According to DFT (PBE), a sheet of indium(II) telluride has a calculated E$_g$ (direct) of 1.736 eV.